formula	space group	theory	static permittivity
orthorhombic ordered Mg0.5Zn0.5O	Pna21	r2SCAN meta-GGA	7
monoclinic (H3O)LiSeO4	Cc	r2SCAN meta-GGA	5